compound; system; theory; r(C-H) [Å]; carbon–carbon bond length [Å]; height relative to the topmost heavy atom of the surface before adsorption [Å]
bare monoclinic-phase ZrO2 (-111) substrate; "C atom (bonded to 3 H and C; one of 4 alike) of intact adsorbed Si(OEt)4, coverage = 0.75/nm2"; r2SCAN+rVV10; 1.09; 1.51; 2.3